cubic Ga2 N1 Ti3 (space group P4$_{1}$32) by r²SCAN => phonon-limited resistivity at 300 K along the best direction in r2SCAN, with any correction for spin-orbit coupling 71.57 μΩ cm
Heusler Co$_{2}$FeSn (space group Fm$\bar{3}$m) by r2SCAN, with independent particles => film's extinction coefficient k at 193 nm 1.88, film's refractive index n at 193 nm 2.13
orthorhombic S2 Sc1 (space group Immm) by r²SCAN => magnetic moment 0.00 μB per atom
orthorhombic S2 Sc2 Se1 (space group Fddd) by HSE06 => formation energy -2.08 eV per atom
cubic Ca6 Mo1 O8 (space group Fm$\bar{3}$m) by r²SCAN => bulk modulus 112 GPa
AgCd2GaS4 (space group Pmn21) by r²SCAN => lattice thermal conductivity along a at 300 K by the Boltzmann equation in r2SCAN 2.05 W/(m K), lattice thermal conductivity along b at 300 K by the Boltzmann equation in r2SCAN 1.85 W/(m K), lattice thermal conductivity along c at 300 K by the Boltzmann equation in r2SCAN 2.06 W/(m K), free path beyond which half of the heat is carried at 300 K by the Boltzmann equation in r2SCAN 89.7 nm, mean lattice thermal conductivity with one isotope of each element at 300 K by the Boltzmann equation in r2SCAN 2.00 W/(m K), share of the heat-carrying phonons' scattering that is by four-phonon collisions at 300 K by the Boltzmann equation in r2SCAN 23.4 %
rhombohedral H2 Hf1 S1 (space group R3m) by AMSET without the carriers' screening of phonons (r2SCAN's bands fitted to HSE06's, with spin-orbit coupling) => share of polar phonons in the pure crystal's scattering of electrons at 600 K 71 %, ratio of the best axis's peak power factor with electrons at 600 K by AMSET to the worst axis's at that doping 2.1, peak power factor with electrons at 600 K by AMSET along the best axis 49.4 μW/(cm K²), conductivity with 10¹⁹ electrons per cm³ at 600 K by AMSET 83 S/cm, mobility with 10¹⁹ electrons per cm³ at 600 K by AMSET 52 cm²/(V s)
rhombohedral C3 Nb2 Zr2 (space group R$\bar{3}$m), spin-orbit: if heavy by r2SCAN with the coupling to phonons => Sommerfeld coefficient γ in r2SCAN, with any correction for spin-orbit coupling 5.27 mJ/(mol K²)